First-principles data

- AgAu₄ in I4/m, No. 87: linear response in PBEsol electron-phonon coupling λ 0.16
- Li₄MoB₄ in P3̄m1, No. 164: linear response in PBEsol electron-phonon coupling λ 0.43
- CsPtPb in P2₁/m, No. 11: linear response in PBEsol electron-phonon coupling λ 0.49
- AuCu3-type LaPd₃: linear response in PBEsol electron-phonon coupling λ 0.12
- Pt₆ZnGa in Fm3̄m, No. 225: linear response in r2SCAN electron-phonon coupling λ 0.69
- La₄Mg in I4/m, No. 87: linear response in PBEsol electron-phonon coupling λ 1.31
- NaCl-type HgPo: linear response in PBEsol electron-phonon coupling λ 1.25
- LiSc₂Ru in Fm3̄m, No. 225: linear response in PBEsol electron-phonon coupling λ 0.36
- HfB in Cmcm, No. 63: linear response in PBEsol electron-phonon coupling λ 0.36
- LuZrPd₂ in Fm3̄m, No. 225: linear response in PBEsol electron-phonon coupling λ 0.85
- LiAg₂Ge in Fm3̄m, No. 225: linear response in PBEsol electron-phonon coupling λ 0.43
- LiZnAl2 in P4/mmm: linear response in PBEsol electron-phonon coupling λ 0.39
- epsilon-HfH₂ in I4/mmm, No. 139: linear response in PBEsol electron-phonon coupling λ 0.20
- CaPt₃P in P4mm, No. 99: linear response in PBEsol electron-phonon coupling λ 0.60
- ZrCd in P4/mmm, No. 123: linear response in PBEsol electron-phonon coupling λ 0.35
- Hf₂Ag in I4/mmm, No. 139: linear response in r2SCAN electron-phonon coupling λ 0.20
- LiPtTe in F4̄3m, No. 216: linear response in PBEsol electron-phonon coupling λ 0.62
- La₂YbTh in P4/mmm, No. 123: linear response in PBEsol electron-phonon coupling λ 0.86
- BaTl₃ in P6₃/mmc, No. 194: linear response in PBEsol electron-phonon coupling λ 0.80
- SrGaSn in P3m1, No. 156: linear response in PBEsol electron-phonon coupling λ 0.90
- AlB2-type CaB₂: linear response in PBEsol electron-phonon coupling λ 0.78
- Mo3Tc in Fm-3m: linear response in PBEsol electron-phonon coupling λ 1.35
- LaBi in Fm3̄m, No. 225: linear response in PBEsol electron-phonon coupling λ 0.08
- YPd2Si2 in I4/mmm: linear response in r2SCAN electron-phonon coupling λ 0.38